[HSE06] InPt₅, thin film exposing the (010) face, thickness ≈ 8 Å, indexed as {110} in the underlying cubic cell, Pd substituted for the outermost Pt: theoretical band-gap energy = 0.00 eV
[HISS+SOC] tetragonal AuRhSr₂C (space group #123): theoretical band-gap energy = 0.00 eV
[optB88-vdW] Mn₄GeS₈, thin film exposing the (001) face, slab thickness of about 14 Å, surface indexed in the ordered cell: theoretical band-gap energy = 0.00 eV
[PBEsol] VW (space group P4/nmm), (001) surface, 12.2 Å film: theoretical band-gap energy = 0.00 eV
[r²SCAN] Ga₂Pt₂Ca, thin film exposing the (100) face, ≈8-Å-thick layer with the outermost Ca substituted by Eu, indices in the ordered crystal's lattice basis: theoretical band-gap energy = 0.00 eV
[HSE12] monoclinic ordered MoSe₀.₅Te₁.₅ (space group #12): theoretical band-gap energy = 1.26 eV
[PBEsol] wurtzite CdO (11-20) surface, 7.2 Å thick layer: theoretical band-gap energy = 0.72 eV; vs measured: bulk CdO (rocksalt, Fm-3m): band gap = 0.84 eV (300 K, indirect)
[rVV10] TaHf2S4Te2 (space group Cm): theoretical band-gap energy = 0.00 eV
[HSE06] hexagonal TaB₂ (10-11) surface, 12.4 Å thick layer: theoretical band-gap energy = 0.00 eV; vs measured: bulk TaB2 (P6/mmm): band gap = 0 eV (metallic, no gap)
[r²SCAN] orthorhombic AlPt₄Sc₂Si (010) surface (space group #38), 8.8 Å thick layer: theoretical band-gap energy = 0.00 eV
[HSE06] tetragonal Ag₈Sb (110) surface (space group #139), 12.3 Å thick layer: theoretical band-gap energy = 0.00 eV
[r2SCAN+SOC] cubic MoO₂ (311) surface (space group #225), 8.9 Å thick layer: theoretical band-gap energy = 0.77 eV
[PBEsol+D3(BJ)] trigonal Cd₂ZnBe₃Se₃Te₃ (10-10) surface (space group #157), 18.3 Å thick layer: theoretical band-gap energy = 1.58 eV
[HSE06] tetragonal Rh₂V₃ (101) surface (space group #139), 8.6 Å thick layer: theoretical band-gap energy = 0.00 eV
[HSE06] monoclinic NbTiSi₄ (100) surface (space group #12), 20.4 Å thick layer: theoretical band-gap energy = 0.00 eV
[HSE06] NbCuSe2 (space group P63mc) (remark: doubtful): theoretical band-gap energy = 0.32 eV
[r²SCAN] IrCo2Ni2Al5 (space group P4mm), (110) surface, 4.1 Å film: theoretical band-gap energy = 0.00 eV
[HISS+SOC] WV₂, thin film exposing the (10-10) face, thickness ≈ 11 Å, indexed as {211} in the underlying cubic cell, Nb substituted for the outermost V: theoretical band-gap energy = 0.00 eV
[r²SCAN] orthorhombic Cu₂GeS₂Se (010) surface (space group #44), 11.2 Å thick layer (remark: doubtful: the gap is so narrow that the bands may be crossed or inverted): theoretical band-gap energy = 0.14 eV
[HSEsol] TiTa2NbC4 (space group P4mm), (110) surface, 8.8 Å film: theoretical band-gap energy = 0.00 eV
[HSE06] orthorhombic Cd₂Mg₂SeTe₃ (space group #38): theoretical band-gap energy = 2.02 eV
[HISS] trigonal Pb₂CaTe₃ (space group #164): theoretical band-gap energy = 1.78 eV
[SCAN] cubic Nb₄Li₃CsS₁₂ (space group #204) (remark: doubtful: the gap is so narrow that the bands may be crossed or inverted): theoretical band-gap energy = 0.10 eV
[PBEsol] Y2IrIn (space group P4/mmm): theoretical band-gap energy = 0.00 eV
[r2SCAN+rVV10] tetragonal Ni₂Sc₃Mg (101) surface (space group #123), 9.1 Å thick layer: theoretical band-gap energy = 0.00 eV
[HSE12] tetragonal CoCr₂ (space group #139): theoretical band-gap energy = 0.00 eV
[HSE06] orthorhombic TiSi (010) surface (space group #63), 4.7 Å thick layer: theoretical band-gap energy = 0.00 eV; vs measured: bulk TiSi (Pnma): band gap = 0 eV (metallic, no gap)
[PBEsol] hexagonal Ti₂Ge (10-10) surface (space group #189), 6.0 Å thick layer: theoretical band-gap energy = 0.00 eV
[vdW-DF-cx] cubic PtLa (110) surface (space group #225), 12.6 Å thick layer: theoretical band-gap energy = 0.00 eV; vs measured: bulk PtLa (Cmcm): band gap = 0 eV (a metal, no gap)
[HISS+SOC] tetragonal W₂Ca₃N₆ (101) surface (space group #139), 3.8 Å thick layer: theoretical band-gap energy = 3.42 eV
[r²SCAN] RaCd2P2 (space group P-3m1), (11-20) surface, 11.0 Å film: theoretical band-gap energy = 0.81 eV
[MS0] rhombohedral TiKS₂ (space group #166): theoretical band-gap energy = 0.00 eV